DFT results

(100)-oriented ordered HgSe0.4Te0.6 surface (No. 119), 4.5 Å thin film
functional: hybrid DFT (HSE06)
VBM depth below vacuum: 5.54 eV

(110)-oriented brannerite-type Ti2UO6 surface, 6.8 Å thin film
functional: PBEsol+SOC
VBM depth below vacuum: 4.04 eV

(11-20)-oriented NaICl2 surface (No. 194), 10.9 Å thin film
functional: MS0
VBM depth below vacuum: 6.18 eV

(010)-oriented GaCd2CuS4 surface (No. 8), 9.7 Å thin film
functional: HSE03
VBM depth below vacuum: 5.60 eV

(010)-oriented ordered HgSe0.5Te0.5 surface (No. 31), 9.0 Å thin film
functional: LAK
VBM depth below vacuum: 5.12 eV

(100)-oriented ordered Mg0.4Cd0.2Zn0.4S surface (No. 119), 7.8 Å thin film
functional: hybrid DFT (HSE06)
VBM depth below vacuum: 6.74 eV

Na3Sr3Sb2Bi, (10-10) film, about 14 Å thick (on the ordered crystal's own axes), with Eu for the outermost Sr
functional: hybrid DFT (HSE06)
VBM depth below vacuum: 3.18 eV

(100)-oriented MnCaCsCl6 surface (No. 5), 3.5 Å thin film
functional: HSE12
VBM depth below vacuum: 8.08 eV

(110)-oriented CrK3H6 surface (No. 225), 5.9 Å thin film
functional: DFT (PBEsol)
VBM depth below vacuum: 3.17 eV

Pb8S4Te3Se, sheet
functional: DFT (r2SCAN)
remark: doubtful
VBM depth below vacuum: 4.38 eV

Ga2PAs (P21/m), (010) surface, 17.6 Å film
functional: hybrid DFT (HSE06)
VBM depth below vacuum: 5.22 eV

CaYIr (F-43m), (110) surface, 7.1 Å film
functional: optB86b-vdW
VBM depth below vacuum: 3.35 eV

(010)-oriented Al2GaN3 surface (No. 9), 4.7 Å thin film
functional: r2SCAN+rVV10+SOC
VBM depth below vacuum: 5.49 eV

(11-20)-oriented SnPbMgS3 surface (No. 156), 4.0 Å thin film
functional: hybrid DFT (HSE06)
VBM depth below vacuum: 5.53 eV

NiYb (Pnma), (010) surface, 5.8 Å film
functional: hybrid DFT (HSE06)
VBM depth below vacuum: 3.22 eV

Rb2H2Te (C2/c), (010) surface, 5.9 Å film
functional: hybrid DFT (HSE06)
VBM depth below vacuum: 3.72 eV